Q: What does GGA-PBEsol give for the band of the Si-Cl stretch of Cl bonded to Si (one mode per cell) at the reacting site before the step Cl* + H* → HCl(g) (at two bonded surface atoms (Si-Cl and Ge-H)) on Si(110) covered with hydrogen except at the reacting site (1.3 nm² cell)?
A: The harmonic vibrational wavenumber ν̃ is 499 cm^-1.

Q: What does r2SCAN+rVV10//rev-vdW-DF2 give for the reaction Al(N(CH3)2)Cl2* → Al(N(CH3)2)Cl* + Cl* on Al/Cu-terminated η2-CuAl(001) (axes b < c < a) (remark: this method puts whole depositions too far uphill)?
A: The Δ_rE for separately adsorbed species is 0.18 eV.

Task: estimate the transition-state theory on rev-vdW-DF2 result for an individual Cr adatom on monolayer graphene (remark: the same calculation in r2SCAN+rVV10 missed its lab check on barriers; the prefactor is assumed, and may be tenfold off; only a scale, as the barrier is under 3 kT).
Answer: per-path rate constant for hopping in the lowest-barrier direction at 25 °C 4.9e+12 s⁻¹, per-path rate constant for hopping in the lowest-barrier direction at 100 °C 6.5e+12 s⁻¹, per-path rate constant for hopping in the lowest-barrier direction at 250 °C 9.5e+12 s⁻¹ and per-path rate constant for hopping in the lowest-barrier direction at 400 °C 1.3e+13 s⁻¹

Q: What does rev-vdW-DF2 give for HF adsorbate on gamma-TiAl(110) (Al termination) precovered with F at 21.2 nm⁻² (1.37 nm² cell) (remark: the surface itself rearranges; an adsorbed state may be short-lived; the layer has a lower arrangement that the search missed; may include a further rebuilding of the surface; the layer is metastable)?
A: The Bader charge on the adsorbate (net) is -0.03 e, the change in work function due to adsorption is -0.25 eV and the highest harmonic vibrational frequency of the adsorbate is 3439 cm^-1.

Q: What does r2SCAN on r2SCAN+rVV10 geometries give for a substrate-free HfO2 film with a thickness of 3 cation layers, cut parallel to the (111) plane of the polar Pca21 crystal (polar axis c, with 4 × (O replaced by 2 F) on each face per 45 Å² cell) (remark: not checked against measurements; includes the effect of the field from its faces' net charge; it may have no barrier to the lower form; only metastable)?
A: The area-normalized excess energy ΔE/2A (average of both faces, relative to the crystal and free HF and H2O at 0 K) is -0.986 J m⁻², the energy with respect to the bulk monoclinic (P21/c) phase and isolated HF and H2O molecules at 0 K is -399.1 meV per cation and the reaction energy relative to the bare film per O replaced by 2 F, consuming HF and releasing H2O (negative if favorable) is -1.692 eV.

Task: estimate the r2SCAN meta-GGA result for Zr solute at the Σ5(310)[001] STGB in fcc Rh (one solute atom per 0.91 nm²) (remark: this method missed its lab check).
Answer: ΔE_seg for the most stable segregation site, bulk Rh substitutional reference (negative = attractive) -0.88 eV

Q: What does r2SCAN ΔSCF on r2SCAN+rVV10 geometries give for an O atom (in C4H10AlO; bonded to C and Al; accepting an H bond from N) of the adsorbed product of the step N-H* + AlMe2(OiPr) → N-AlMe(OiPr)* + CH4 on TiN(111), with a full layer of NH in the places of the next N (coverage 1.08 per nm²) (remark: not checked against measurements; an idealized termination; the product may have lower forms)?
A: The initial-state part of the O 1s shift (relative to O bonded to C and Al in gaseous AlMe2(OiPr), after adding the adsorbate-free surface's work function) is -1.26 eV.

Task: estimate the r2SCAN meta-GGA result for an In atom (bonded to 5 O; 3.56 Å from the defect) at an O vacancy (charge 0; the missing O was bonded to 1 In and 2 Ga; nearest metals Ga at 1.5 Å, In at 1.8 Å, Ga at 2.3 Å, Ga at 3.2 Å and Ga at 3.4 Å) in amorphous In-Ga oxide (In:Ga = 1:5) (remark: such values missed their lab check, which had only other elements; a learned potential made the glass).
Answer: ¹¹⁵In nuclear quadrupole coupling constant (C_Q) 135 MHz and quadrupole asymmetry parameter η 0.52

Q: What does PBEsol on r2SCAN geometries give for an O vacancy (1.4 Å outside the electrode's outer plane that the polarization points away from; nearest its centre are O at 0.1 Å, W at 2.1 Å and Hf at 2.1 Å) in a stack of orthorhombic Hf0.5Zr0.5O2 between W(001) electrodes with 6.0 more O per nm² (remark: atoms' shifts narrowly missed their lab check; one small model of the interface; the stack has a lower, rebuilt form; atoms move off their sites; the defect has rebonded away from its first site)?
A: The defect-induced initial-state O 1s CLS of a single atom at 0.1 Å from the centre of the defect is 0.48 eV, the defect-induced ΔE_B(W 4f) (initial state, averaged over 2 atoms 2.1 Å from the defect center) is -0.01 eV, the defect-induced initial-state Hf 4f CLS of a single atom at 2.1 Å from the centre of the defect is -0.06 eV, the defect-induced initial-state O 1s CLS of a single atom at 2.6 Å from the centre of the defect is 0.71 eV, the defect-induced initial-state O 1s CLS of a single atom at 2.9 Å from the centre of the defect is 0.08 eV and the defect-induced initial-state O 1s CLS of a single atom at 3.0 Å from the centre of the defect is 0.02 eV.

Q: What does rev-vdW-DF2 give for the reaction Ir(CH2CHCH)* → Ir* + CH2CHCH* on Ir(100) (remark: this method puts whole depositions too far uphill)?
A: The Δ_rE for separately adsorbed species is -0.09 eV.

Q: What does HSE06 hybrid DFT give for an Ir atom occupying an Al lattice site (Ir_Al) in alpha-Al2O3 [#167] (charge -1, spin 1/2, about C1 symmetry)?
A: The spin population summed over all Al atoms is 0.00 electrons, the spin population summed over all Ir atoms is 0.73 electrons and the spin population summed over all O atoms is 0.27 electrons.

Q: What does HSE06 on r2SCAN geometries give for a Ga atom (bonded to 4 O; to 5 O without the defect; 2.06 Å from the defect) at an O vacancy with one H 2.9 Å away (charge -1; as H on metal; the missing O was bonded to 3 Ga; the metals nearest to the vacant site are Ga at 1.5 Å, Ga at 1.6 Å, Ga at 2.1 Å, Ga at 3.1 Å and Ga at 3.5 Å) in non-crystalline Ga-Zn oxide of metal composition Ga:Zn = 5:1 (remark: such values missed their lab check; a learned potential made the glass; metals trap two of the electrons)?
A: The C_Q(⁷¹Ga) is -24.9 MHz.

Task: estimate the r2SCAN+rVV10//rev-vdW-DF2 result for cyclo[C(CHC)CCCHCH] adsorbed on Ru (10-15) pre-dosed with 8.9 O per nm² (1.35 nm² cell) (remark: the same calculation in rev-vdW-DF2 missed its lab check on clean surfaces; the layer rearranges into a higher form than its reference, and a lower one may exist; the search may have missed a lower arrangement of the layer).
Answer: formation energy (reference species: CH4(g), H2(g)) 9.44 eV and shift in adsorption energy vs. the clean surface (positive if weaker) 1.98 eV

Q: What does rev-vdW-DF2 give for CH3CH(CH3)OH adsorbed on the Si/Ti-terminated Ti5Si3(0001) surface (remark: this method missed its lab check; the program warned about an electronic state)?
A: The adsorbate binding energy (negative = attractive) is -1.21 eV and the E_f [CH4(g)/H2O(g)/H2(g) reference] is 0.92 eV.

Q: What does HSE06 on r2SCAN geometries give for an O atom (bonded to 2 Ga and 1 Zn; to 1 In, 2 Ga and 1 Zn without the defect; 3.49 Å from the defect) at an O vacancy (charge +2; the missing O was bonded to 3 In and 1 Ga; nearest metals In at 2.2 Å, In at 2.3 Å, In at 2.5 Å, Ga at 2.6 Å and Ga at 3.1 Å) in non-crystalline In–Ga–Zn oxide with [In]:[Ga]:[Zn] = 2:1:3 (remark: such values missed their lab check; a learned potential made the glass)?
A: The ¹⁷O quadrupole coupling C_Q (eQV_zz/h) is -4.07 MHz.

Q: What does DD-RSH-CAM give for interstitial Mn in In3AlAs4 [P-43m] (an ordered alloy) (remark: this charge state isn't settled)?
A: The d_min(Mn–As), q = +2 is 2.60 angstrom.

Q: What does harmonic transition-state theory on rev-vdW-DF2 give for C2H2* dissociation into CHC* + H* on ScSi(010) (Sc/Si termination, c < a < b setting) (remark: this method missed its lab check on barriers)?
A: The log10 k_fwd (s⁻¹) at 200 °C is 5.2, the log10 k_fwd (s⁻¹) at 300 °C is 6.7, the log10 k_fwd (s⁻¹) at 400 °C is 7.8, the log10 of the backward rate constant in site⁻¹ s⁻¹ at 300 °C and unit coverages is 6.2 and the common logarithm of the reaction probability per molecule striking the surface from the gas at 300 °C is 0.0.

Q: What does r2SCAN+rVV10 give for the etch step (*Ge)(*GeH)2GeH + Cl2(g) → (*Ge)(*GeH)GeHCl + *GeHCl (Cl2 breaking the Ge-Ge chain bond) on H-Ge(110) surface with each top Ge atom singly terminated (1.36 nm² cell) (remark: its k-points omit Γ, so the gap may be too wide)?
A: The theoretical gap between the highest occupied and lowest unoccupied levels of the thin slab before reaction, including surface states is 2.13 eV and the theoretical E_g (thin slab with surface states, after the step, any gaseous product desorbed) is 1.99 eV.

Q: What does DD-r2SCAN give for a Mg atom occupying a Si lattice site complexed with Li at an interstitial site (Mg_Si–Li_i) in quartz (SiO2) [#154] (in its lowest form at each charge) (remark: the supercell may bias an open shell's anisotropy; not checked against measurements)?
A: The slope of the defect formation energy versus biaxial strain in the (001) plane (tensile positive) for charge state 0 is -118 meV/%, the lowest slope of formation energy vs. tensile strain among defect orientations, uniaxial stress along [100], charge 0 is -77 meV/% and the strain derivative of the defect formation energy for uniaxial stress along [100] (tensile strain positive), charge state 0, maximum over defect orientations is -1 meV/%.

Task: estimate the DFT-LDA result for perovskite PbTiO3 ((111) film at -2% biaxial strain, space group Cm) (remark: not checked against measurements; functionals give different space groups; one mode may be slightly unstable).
Answer: strain energy relative to the unstrained cell 35.5 meV per formula unit and mean biaxial stress (negative if compressive) -4.8 GPa

Task: estimate the GGA-PBEsol result for O diffusion along the symmetrical [1-10] tilt boundary (Σ = 3, (111) boundary plane) in body-centred cubic Mo (remark: the same calculation in r2SCAN missed its lab check).
Answer: segregation energy, E_seg, with respect to the most stable bulk site in Mo (negative for attraction) -2.56 eV

Q: What does PBEsol on HSE06 geometries give for a Mg atom occupying a Si lattice site complexed with a P atom occupying a Si lattice site (Mg_Si–P_Si) in 4H-SiC (4H polytype, charge +1, spin 1, on the quasi-cubic site of Si and the quasi-cubic site of Si, about C1 symmetry, nucleus: C with 3 Si at 1.85 to 1.87 Å and 1 Mg at 2.15 Å, with the most spin)?
A: The isotropic HFCC for ¹³C is 12.7 MHz, the dipolar part of the ¹³C hyperfine interaction, (A∥ − A_iso)/2 is 17.3 MHz and the Voronoi spin population of the atom is 0.379 electrons.

Task: estimate the optB88-vdW//rev-vdW-DF2 result for the reaction Al(N(CH3)2)(CH3O)* → Al(N(CH3)2)* + CH3O* on Al-terminated D023-ZrAl3(110) (remark: the same calculation in rev-vdW-DF2 missed its lab check).
Answer: activation energy (E_a) relative to the adsorbed reactant state 0.79 eV

Task: estimate the HISS result for a Cr atom occupying a Ge lattice site (Cr_Ge) in rutile GeO2 [#136] (net spin 1 μB at charge +1 and 2 μB at charge 0) (remark: a lower electronic state was found; such values missed their lab check).
Answer: vertical transition energy for radiative electron capture, initial charge state +1 3.96 eV and vertical photoionisation energy for hole release from charge state +1 1.07 eV